DFT results

Re2Zn4Te5O26 [No. 147]
functional: HSEsol
magnetic moment: 0.00 μB/atom

Ir2FeMg [No. 225]
functional: r2SCAN
magnetic moment: 1.04 μB/atom

Sn4Ta3Hf6C6 [No. 164]
functional: r2SCAN
magnetic moment: 0.00 μB/atom

InAcO3 [No. 62]
functional: r2SCAN
magnetic moment: 0.00 μB/atom

Ir2Ba2CsSi7 [No. 63]
functional: PBEsol
magnetic moment: 0.00 μB/atom

NaTeOF5 [No. 1]
functional: r2SCAN
magnetic moment: 0.00 μB/atom

Be5Mg2KP5 [No. 194]
functional: r2SCAN+rVV10
magnetic moment: 0.00 μB/atom

Hg3SeS2 [No. 9]
functional: r2SCAN+rVV10
magnetic moment: 0.00 μB/atom

Cu3Ir2Ge2 [No. 72]
functional: r2SCAN
magnetic moment: 0.00 μB/atom

Ac2RuRhGe2 [P-4m2]
functional: PBEsol
magnetic moment: 0.00 μB/atom

Cd5Tl2Te8 [No. 119]
functional: r2SCAN+rVV10
magnetic moment: 0.00 μB/atom

Ta4SiC3 [No. 194]
functional: r2SCAN
magnetic moment: 0.00 μB/atom

Lu6Nb3C8 [P1]
functional: r2SCAN
magnetic moment: 0.05 μB/atom

Zn4CdTe5 [No. 156]
functional: r2SCAN+rVV10
magnetic moment: 0.00 μB/atom

Ca4NaB3N6 [No. 229]
functional: r2SCAN+rVV10
magnetic moment: 0.00 μB/atom

Li3GeSe3 [No. 148]
functional: r2SCAN+rVV10
magnetic moment: 0.00 μB/atom

Magnéli phase Ti6O11 [No. 2]
functional: r2SCAN+U
magnetic moment: 0.00 μB/atom

In2MgS4 [No. 62]
functional: r2SCAN+rVV10
magnetic moment: 0.00 μB/atom

Zr2Ga5Te2 [I4/mmm]
functional: r2SCAN+rVV10
magnetic moment: 0.00 μB/atom

K7NaSr8PbSn7HCl38F [P1]
functional: r2SCAN+rVV10
magnetic moment: 0.00 μB/atom

fluorite-type CoSi2 [Fm-3m]
functional: OFR2
magnetic moment: 0.00 μB/atom

La3AsTe3 [P213]
functional: PBEsol
magnetic moment: 0.00 μB/atom

ScRb3As2 [No. 72]
functional: r2SCAN
magnetic moment: 0.00 μB/atom

Ag3LiK2Sb2S8 [No. 81]
functional: r2SCAN
magnetic moment: 0.00 μB/atom

Cu3AsS4 [No. 215]
functional: r2SCAN
magnetic moment: 0.00 μB/atom

zinc-blende CdS [No. 216]
functional: r2SCAN+rVV10
magnetic moment: 0.00 μB/atom

Al4Cu9Ba [No. 140]
functional: r2SCAN
magnetic moment: 0.00 μB/atom

MgCu3Ba6Li7Ge4Si2S24 [No. 1]
functional: r2SCAN
magnetic moment: 0.00 μB/atom

MoZnO4 [No. 82]
functional: r2SCAN
magnetic moment: 0.00 μB/atom

RuNi24Zn5O30 [No. 12]
functional: r2SCAN+U
magnetic moment: 0.00 μB/atom

AlAgCu [No. 129]
functional: r2SCAN
magnetic moment: 0.00 μB/atom

GeMoO4 [P21/c]
functional: r2SCAN+U
magnetic moment: 0.00 μB/atom